Calculated properties

PBE+D3(BJ) run on ordered ZrS0.75Se0.75Te0.5 (Pm) finished: average distance from the Zr site to its 6 nearest neighbors = 2.690 Å
MACE-MPA-0 (machine-learned potential) run on In2GeSiO7 (Cm) (remark: without LO-TO splitting) finished: maximum zone-center phonon frequency (no LO-TO splitting) = 1008 cm^-1
rev-vdW-DF2 run on CdGeSb2Se5 (P3m1), +1% biaxial strain in the (0001) plane finished: cell parameter a = 4.101 Å, lattice parameter c = 15.76 Å, ρ = 5.955 g/cm^3, average nearest-neighbor distance = 2.829 Å, smallest first-neighbour distance of cadmium = 2.843 Å, longest Cd–X distance (X = first-shell neighbor) = 2.857 Å
DFT-PBE run on Al2NiTa (I4/mmm) finished: E_f = -0.1 eV per atom
PBEsol+D3(BJ) run on BiLiRb2Cl6 (P4/mmm), on the lattice of Cs2LiBiCl6 finished: theoretical lowest direct bandgap = 1.129 eV
DFT-PBE run on ordered InSb0.5As0.5 (P-4m2), at 6 GPa finished: ΔV/V0 = -10.44 %
DFT (LDA) run on ordered W0.5Mo0.5S1.5Se0.5 (P3m1) finished: volume per atom = 18 Å³ per atom
DFT (LDA) run on NiCuAl2 (P4/mmm) finished: E_f = -0.5 eV per atom
DFT-PBE run on Co13Fe4Ho2 (R3m) finished: volume per atom = 13 Å³ per atom
DFT-PBE run on elemental silicon-I finished: bulk modulus K = 89 GPa [experiment: bulk modulus = 99 GPa (diamond)]
DFT-PBEsol run on ordered Hg0.5Cd0.5S (P3m1) (remark: doubtful: the gap is so narrow that the bands may be crossed or inverted) finished: theoretical lowest direct bandgap = 0.089 eV
DFT-PBEsol run on Cu2AgAl (P-3m1), on the lattice of NiAgCu2 finished: average band velocity magnitude at EF = 8.007 10⁵ m/s, bulk resistivity × MFP, directional mean = 9.089 10⁻¹⁶ Ω m², in-plane ρ0 × λ (⊥ c) = 8.769 10⁻¹⁶ Ω m², ρ0λ along c = 9.807 10⁻¹⁶ Ω m²
rigid-ion Morse (force field) run on ordered Ge0.75Si0.25O2 (C2/m), +2.25% uniaxial strain along [100] finished: volume per atom = 9 Å³ per atom
PBEsol+U run on ordered Cd0.5Zn0.5S (P3m1), -3.6% uniaxial strain along [1-100], other dimensions held finished: theoretical E_gap = 1.5 eV
MACE-MPA-0 (machine-learned potential) run on NbRuBa2O6 (P4/mmm) finished: Hill-averaged shear modulus GH = 70.70 GPa, modulus of elasticity (Hill average) = 184.1 GPa, polycrystalline Poisson's ratio ν (Hill average) = 0.302, polycrystalline longitudinal elastic wave velocity vl = 6.112 km s⁻¹, polycrystalline shear wave velocity = 3.254 km s⁻¹, Debye temperature from elastic constants = 448.7 K
DFT (LDA) run on SnCdO2 (P4mm) (remark: doubtful: it relaxed to a cell whose proportions differ from the given one's by over 8%) finished: elastic modulus C11 = 43.48 GPa, elastic modulus C12 = 83.58 GPa, elastic modulus C13 = 27.36 GPa, elastic modulus C33 = 32.28 GPa, elastic modulus C44 = -21.98 GPa
PET-MAD-S 1.6 (machine-learned potential) run on GaB4N3P2 (R3m) finished: volume per atom = 9 Å³ per atom
MACE-MPA-0 (machine-learned potential) run on ordered Ba0.5Sr0.5ZrO3 (I-42m) finished: E_f = -3.4 eV per atom
r2SCAN+rVV10 run on HfTe2 (P-3m1) finished: mean density of states in a window of roughly ±0.2 eV centred on EF = 0.150 states/eV per atom
DFT-PBE run on Au2GeP2 (Cmcm), on the lattice of Au2PbP2 finished: lowest zone-centre optic mode frequency (negative when imaginary) = -49.93 cm^-1
DFT-PBE run on BeNaAs (F-43m) finished: εs = 13
GFN1-xTB (tight binding) run on ordered Ge0.1Si0.9 (R3m) finished: theoretical E_gap = 0.4 eV
DFT-PBEsol run on TiFeNiO5 (Amm2) finished: volume per atom = 10 Å³ per atom
GLLB-SC run on Tl2SnCl6 (Fm-3m), at 1 GPa finished: electron band mass = 0.45 m₀